Calculated properties

*Ir(C2H5)(CO)3 + *H → *Ir(CO)3 + *C2H6 on Ir(111)
functional: r²SCAN+rVV10//rev-vdW-DF2
remark: the same calculation in rev-vdW-DF2 missed its lab check; a ligand is bound by another atom than usual; the barrier may be far too high, as the path may not begin at the reactant's lowest pose; only an estimate, as no saddle converged
barrier height from the separately adsorbed reactants: 1.34 eV

the reaction Mo(CH2CHCH2)Cp(CO)2* + H* → Mo(CH2CHCH2)(CO)2* + CpH* on Mo(321)
functional: optB88-vdW//rev-vdW-DF2
remark: the same calculation in rev-vdW-DF2 missed its lab check; the barrier may be far too high, as the path may not begin at the reactant's lowest pose; only an estimate, as no saddle converged
barrier height from the separately adsorbed reactants: 2.70 eV

reaction Ru(C6H6)(tmm)* + O* → Ru(C6H6)* + CH2C(CH2)CH2O* on Ru(0001), tmm: trimethylenemethane
functional: optB88-vdW//rev-vdW-DF2
remark: the same calculation in rev-vdW-DF2 missed its lab check; only an estimate, as no saddle converged
barrier height from the separately adsorbed reactants: 0.65 eV

reaction H2* + O* → OH* + H* on Al-terminated RuAl(100)
functional: optB88-vdW//rev-vdW-DF2
remark: the same calculation in rev-vdW-DF2 missed its lab check
barrier height from the separately adsorbed reactants: 0.28 eV

Al(N(CH3)2)2* + IrCl(CO)3* → Al(N(CH3)2)2Cl* + Ir(CO)3* on the Al/Ir-terminated IrAl(110) surface
functional: r²SCAN+rVV10//rev-vdW-DF2
remark: the same calculation in rev-vdW-DF2 missed its lab check; a lower path, on which other bonds change too, may exist; only an estimate, as no saddle converged
barrier height from the separately adsorbed reactants: 0.58 eV

the reaction CH3CHC* + O* → CH2CHC* + OH* on Co(0001)
functional: RPBE//rev-vdW-DF2
barrier height from the separately adsorbed reactants: 1.13 eV

the reaction Nb(CH3)3Cl2* + Si* → Nb(CH3)3Cl* + SiCl* on Si-terminated NbSi2(10-12)
functional: r²SCAN+rVV10//rev-vdW-DF2
remark: the same calculation in rev-vdW-DF2 missed its lab check; the saddle has no imaginary mode on a rigid slab
barrier height from the separately adsorbed reactants: 0.46 eV

reaction Rh(MeCp)* + O* → Rh* + cyclo[C(CH3)(O)CHCHCHCH]* on Rh(111)
functional: optB88-vdW//rev-vdW-DF2
remark: the same calculation in rev-vdW-DF2 missed its lab check; the saddle is only one stage's, and another may be higher; a much lower path may exist; DFT didn't follow the whole path
barrier height from the separately adsorbed reactants: 2.12 eV

the reaction NH3* + Cl* → NH2* + HCl* on Co/Si-terminated CoSi(100)
functional: r²SCAN+rVV10//rev-vdW-DF2
remark: the same calculation in rev-vdW-DF2 missed its lab check; the slab's lower magnetic state isn't used
barrier height from the separately adsorbed reactants: 1.19 eV

reaction Ni(EtCp)* + H* → Ni* + EtCpH* on Al/Ni-terminated NiAl(110), EtCpH: 1-ethylcyclopentadiene
functional: r²SCAN+rVV10//rev-vdW-DF2
remark: the same calculation in rev-vdW-DF2 missed its lab check; only an estimate, as no saddle converged
barrier height from the separately adsorbed reactants: 2.35 eV

the reaction SiCH3* + H* → CH4* + Si* on Ni(111)
functional: RPBE//rev-vdW-DF2
barrier height from the separately adsorbed reactants: 2.23 eV

TaBr5(a) + H(a) → TaBr4(a) + HBr(a) on Al3Ta(110) (Al-terminated)
functional: r²SCAN+rVV10//rev-vdW-DF2
remark: the same calculation in rev-vdW-DF2 missed its lab check; close to its periodic image, so may depend on the cell's size; probably too high; only an estimate, as no saddle converged
barrier height from the separately adsorbed reactants: 0.52 eV

reaction Ti(CH3CH(CH3)O)3N* + H* → Ti(CH3CH(CH3)O)2N* + CH3CH(CH3)OH* on N/Ti-terminated TiN(100)
functional: r²SCAN+rVV10//rev-vdW-DF2
remark: the same calculation in rev-vdW-DF2 missed its lab check; the saddle is only one stage's, and another may be higher; DFT didn't follow the whole path
barrier height from the separately adsorbed reactants: 1.52 eV

reaction Ta(CH3O)* + H* → Ta* + CH3OH* on N-terminated ε-TaN(10-11)
functional: optB88-vdW//rev-vdW-DF2
remark: the same calculation in rev-vdW-DF2 missed its lab check; only an estimate, as no saddle converged
barrier height from the separately adsorbed reactants: 3.15 eV

the reaction CH3CH* + O* → CH3C* + OH* on W(110)
functional: optB88-vdW//rev-vdW-DF2
remark: the same calculation in rev-vdW-DF2 missed its lab check
barrier height from the separately adsorbed reactants: 1.22 eV

the reaction Ni(CH2CHCH2)* + H* → Ni* + CH3CHCH2* on Ni/Si-terminated NiSi(111)
functional: optB88-vdW//rev-vdW-DF2
remark: the same calculation in rev-vdW-DF2 missed its lab check; the saddle is only one stage's, and another may be higher; DFT didn't follow the whole path
barrier height from the separately adsorbed reactants: 1.33 eV